compound & symmetry & case & method & remark & result \\
\hline
AsAu2O8P & C2, monoclinic & - & PBEsol & - & average high-frequency dielectric constant 4.152; n∞ (orientational average) 2.038 \\
BaMg2P4Sr3 & Cm, monoclinic & - & PBEsol & - & average high-frequency dielectric constant 8.357; n∞ (orientational average) 2.891 \\
CsKO4Os & I-4, tetragonal & - & r²SCAN+D3(BJ)-ATM & - & average high-frequency dielectric constant 2.377; n∞ (orientational average) 1.542 \\
AgGaTe3Zn & Cm, monoclinic & - & HLE16 & doubtful & average high-frequency dielectric constant 7.511; n∞ (orientational average) 2.741 \\
AsBeK2PRb2 & R3m, rhombohedral & under uniaxial strain of -3% in the [11-20] direction, other dimensions fixed & PBEsol & doubtful & average high-frequency dielectric constant 4.612; n∞ (orientational average) 2.148 \\
CdZnSnSe4 & I-4 & - & PBEsol & doubtful & average high-frequency dielectric constant 8.753; n∞ (orientational average) 2.959 \\
AuCl3Cs3K & P4/mmm, tetragonal & - & LDA & - & average high-frequency dielectric constant 3.074; n∞ (orientational average) 1.753; refractive index difference ne − no -0.084 \\
Ga2Te3 (gallium sesquitelluride) & I4_1md, tetragonal & - & r2SCAN & - & average high-frequency dielectric constant 7.013; n∞ (orientational average) 2.648 \\
Ga3InN4 & Pmm2, orthorhombic & - & PBEsol & doubtful & average high-frequency dielectric constant 6.895; n∞ (orientational average) 2.626 \\
Ba2Li2S5Zr & C2/m, monoclinic & (001) in-plane biaxial strain of -1% & PBEsol & doubtful & average high-frequency dielectric constant 6.273; n∞ (orientational average) 2.505 \\
As3Cs2Mg4Na2Sb & I4mm, tetragonal & - & PBEsol & doubtful & average high-frequency dielectric constant 7.553; n∞ (orientational average) 2.748 \\
Au2O6ScY & P2/m, monoclinic & - & r2SCAN & doubtful & average high-frequency dielectric constant 6.627; n∞ (orientational average) 2.574 \\